First-principles data

Within G0W0@ωB97X-D3(BJ)//ωB97X-D3(BJ), gaseous RhCp(PMe3) (name: (cyclopentadienyl)(trimethylphosphine)rhodium) (remark: not checked against measurements; a ground state's spin is unsure) is found to have an IE of occupied level 1, numbered from the top with degenerate levels merged of 6.1 eV, an IE of occupied level 2, numbered from the top with degenerate levels merged of 6.5 eV, an IE of occupied level 3, numbered from the top with degenerate levels merged of 7.1 eV, an IE of occupied level 4, numbered from the top with degenerate levels merged of 7.6 eV, an IE of occupied level 5, numbered from the top with degenerate levels merged of 7.8 eV and an IE of occupied level 6, numbered from the top with degenerate levels merged of 8.0 eV.